First-principles data

According to r²SCAN, RbAg3Te2 in P-3m1 has a lowest optical-branch frequency at the BZ center (negative for an imaginary mode) of 34.05 cm⁻¹, an average ε_∞ of 5.113, a directionally averaged long-wavelength refractive index of 2.261 and a birefringence Δn (n_e − n_o) of -0.143.